* Sc6Os7Al16 [Fm-3m], (100) surface: DFT (r2SCAN) surface energy 1.9 J/m²